[r2SCAN+rVV10] a 4-atom Mo cluster on bare β-Si3N4(0001), lowest heaped or upright form (remark: an atom lies within the surface; the surface is metastable, as it has a lower form): shortest Mo-Mo distance within the cluster = 2.36 Å, shortest distance to a surface N atom = 2.11 Å, net Bader charge on the cluster = 2.52 e, net Hirshfeld spin moment on the cluster = 0.0 μB, adhesion energy against the free cluster frozen in this shape (positive if bound) = 13.84 eV
[r2SCAN+rVV10] adsorbed Mo cluster of 2 atoms on alpha-cristobalite SiO2 (101) having 4.9 Si-H sites per nm², lowest heaped or upright form: shortest Mo-Mo distance within the cluster = 2.02 Å, shortest distance to a surface H atom = 2.30 Å, net Bader charge on the cluster = 0.11 e, net Hirshfeld spin moment on the cluster = 0.3 μB, adhesion energy against the free cluster frozen in this shape (positive if bound) = 0.37 eV